First-principles data

1. Sr$_2$ZrTiO$_6$ [Pm, #6]: DFT-r2SCAN volume per atom 17.5 Å3/atom